Calculations on the etch step (*Si)SiI3 + HI(g) → *SiH + SiI4(g) (HI breaking the last Si-Si back bond; once the site has reacted with 2 HI) on Si(111) with a monolayer of H (one on each outermost Si atom) (simulation box with 1.15 nm² in-plane area) with RPBE//r2SCAN+rVV10 (remark: r2SCAN+rVV10 missed its lab check on barriers; a lower path may exist; other bonds change too) yield an activation barrier relative to the adsorbed reactants of 1.83 eV, an E(TS) − E(separated reactants) of 1.88 eV and a ΔE_overall (maximum of later-state minus earlier-state energy, incl. desorption) of 1.88 eV.

With HSE06-D3(BJ)//r2SCAN+rVV10, we obtain for the etch step (*O)3SiF + HF(g) + HF(g) → (*O)2SiF2 + *OH + HF(g) (HF breaking the Si-O back bond, with a second HF as the proton's relay) on a-SiO2 with 4.1 F atoms/nm² (Si site with initial bond lengths Si-F 1.56 Å and Si-O 1.61, 1.62, 1.64 Å, breaking the 1.64 Å bond, 1.45 nm² cell) (remark: r2SCAN+rVV10 missed its lab check on barriers; one patch of a glass that a learned potential made; one site of one small amorphous model; the surface is metastable, as it has a lower form) an activation barrier relative to the adsorbed reactants of 0.99 eV, an E(TS) − E(separated reactants) of 0.35 eV, a backward barrier from the surface-bound products of 1.87 eV and a ΔE_overall (maximum of later-state minus earlier-state energy, incl. desorption) of 0.99 eV.

With rev-vdW-DF2//r2SCAN+rVV10, we obtain for the reaction PH3(g) + Cl* → PH2* + HCl(g) (exchange with a surface group; the two bonds swap partners) at a surface Ge atom on Cl/Ge(110) (slab model with a 1.36 nm² lateral cell) (remark: not checked against measurements; includes the strain of a crowded layer) an activation barrier relative to the adsorbed state of 2.01 eV, an apparent activation energy (TS relative to the separated reactants) of 1.74 eV, a backward barrier from the adsorbed products of 1.98 eV and a ΔE‡_overall, largest rise from any state to a subsequent one, desorption step included of 2.01 eV.

With rev-vdW-DF2//r2SCAN+rVV10, we obtain for the etch step (*Si)GeH3 + *Ge-H → *Si + *Ge + GeH4(g) (GeH4 leaving, with a neighbour's H; once the site has reacted with 2 H2) on Si0.5Ge0.5(100)-(2×1), with one H on each dimer atom (at the Ge that starts bonded to H at 1.53, H at 1.53, H at 1.54 and Si at 2.40 Å, whose 2.40 Å bond breaks, 1.22 nm² cell) (remark: r2SCAN+rVV10 missed its lab check on barriers; one random arrangement of the alloy) an energy barrier of 1.56 eV.